With r2SCAN with HSE06 band edges, we obtain for the Mg_Ge defect in alpha-quartz GeO2 (space group P3121) (remark: an unsure finite-size correction; the carriers may be the host's own; a charge may not be stable; the host's gap may be too narrow; the carriers probably lie mostly on the host's atoms) a (4+/3+) level relative to the valence band maximum of 0.66 eV and a (4+/3+) level's depth below the conduction band minimum of 4.82 eV.
With RPBE//rev-vdW-DF2, we obtain for F atom transfer from adsorbed SiClF to the Si-terminated Mo5Si3(110) surface, leaving SiCl* a reaction barrier measured from the adsorbed reactant of 0.91 eV.